Calculated properties

| formula | theory | remark | calculated band gap of the dielectric [eV] |
|---|---|---|---|
| amorphous B2O3 on monolayer MoS2 | dielectric-dependent PBE0 | a learned potential made the glass; this method failed its lab check | 10.383 |
| Al0.8Sn0.2O1.6/GaN stack | dielectric-dependent PBE0 | a learned potential made the glass | 5.485 |